Calculated properties

[vdW-DF] NaGeP (R3m, #160): bulk elastic modulus = 35 GPa
[BLYP] MgScPdSn (F-43m): average volume per atom = 20.6 Å³/atom
[HISS] FeCo (Amm2, #38) (remark: doubtful: it relaxed to a cell whose proportions differ from the given one's by over 8%): calculated bandgap = 0.00 eV [measured: FeCo (phase not stated): band gap 0 eV (metallic, no gap)]
[PET-OMat-S (machine-learned potential)] SrPt3Cu2 (P6/mmm, #191): shear modulus (VRH average) = 58.28 GPa, VRH-averaged elastic modulus E = 151.7 GPa, elastic tensor component C11 = 204.7 GPa, elastic tensor component C12 = 91.21 GPa, elastic tensor component C13 = 81.49 GPa, elastic tensor component C33 = 228.2 GPa
[BEEF-vdW] NiNb (P2_1/m, #11), with the lattice vectors of NiHf: calculated bandgap = 0.00 eV
[BLYP] BaLa (P-6m2, #187) (remark: doubtful): average Fermi velocity = 2.061 10⁵ m/s
[HSE] PdAgO2 (Pmmm, #47), +1% (001) biaxial strain: D(E) averaged from about 0.2 eV below to about 0.2 eV above E_F = 0.205 states/eV per atom, average Fermi velocity = 5.043 10⁵ m/s, E_strained − E_unstrained = 1.567 meV/atom, average in-plane stress (σ_xx + σ_yy)/2 (tensile > 0) = 1.853 GPa
[PET-OMat-S (machine-learned potential)] Ag10InSn (C2/m, #12): average volume per atom = 18.7 Å³/atom
[r²SCAN] defect stannite ZnIn2Se4 (I-42m): unit-cell edge length a = 5.809 Å, unit-cell parameter c = 11.44 Å, D_calc = 5.256 g/cm^3, mean NN distance = 2.509 Å, avg. distance from In to its 4 NNs = 2.607 Å [measured: a = 5.71, c = 11.449 Å (defect zincblende, MgIn2Te4 type); ZnIn2Se4 (defect chalcopyrite, I-4): density 5.44 g/cm³]
[r²SCAN] SrCaCuGa (Amm2, #38): average volume per atom = 27.7 Å³/atom
[PBEsol+SOC] SrPd2As2 (I4/mmm), on the lattice of SrCo2As2: D(E) averaged from about 0.2 eV below to about 0.2 eV above E_F = 0.779 states/eV per atom
[r²SCAN] IrPtCuGa (F-43m): average volume per atom = 13.6 Å³/atom
[GGA-PBEsol] HfTi2GeO8 (Imm2, #44): lowest ω_opt(Γ) (< 0 if imaginary) = -126.4 1/cm
[r²SCAN] Sr2SnO4 (Cmce, #64) (remark: without LO-TO splitting): maximum zone-center phonon frequency (no LO-TO splitting) = 766 1/cm
[SevenNet-0 (machine-learned potential)] Cu2Ga2SSe3 (C2, #5): shear modulus (VRH average) = 21.38 GPa, VRH-averaged elastic modulus E = 57.45 GPa, VRH Poisson's ratio = 0.343, polycrystalline longitudinal sound velocity = 4.179 km/s, S-wave velocity of the polycrystalline material = 2.041 km/s, Debye temperature (elastic) = 244.9 K
[HSE] Ba2Ga4Te3Se5 (Pm, #6): max. Γ phonon freq. (computed cell) = 273.6 1/cm, formation energy referenced to the Cccm phases of BaGa2Te4 and BaGa2Se4 = 11.59 meV/atom
[HSE] K2AgLiTeSe (I212121): Debye temperature (elastic) = 200.9 K
[GGA-PBEsol] SrPb4SeS4 (Imm2, #44): S-wave velocity of the polycrystalline material = 2.080 km/s, Debye temperature (elastic) = 231.3 K
[LDA] MoPAs (C2/m, #12): D(E) averaged from about 0.2 eV below to about 0.2 eV above E_F = 0.244 states/eV per atom
[N12-SX] AsTe3 (Pmmm, #47), with the lattice vectors of SbTe3: calculated bandgap = 0.00 eV
[GGA-PBEsol] Al4P2AsSb (Pmm2, #25), at p = 1.5 GPa: average volume per atom = 22.6 Å³/atom
[revTPSS] Li3PTe4 (P-43m, #215): conduction-band effective mass = 0.73 mₑ
[GGA-PBEsol] LaSn (P2_1/m, #11): D(E) averaged from about 0.4 eV below to about 0.4 eV above E_F = 0.792 states/eV per atom
[mBEEF] Mo2Si (I4/mcm, #140), shear strain of +5.4% between the [100] and [001] directions: D(E) averaged from about 0.2 eV below to about 0.2 eV above E_F = 0.751 states/eV per atom, E_strained − E_unstrained = 19.20 meV/atom, shear component of the stress tensor = 7.925 GPa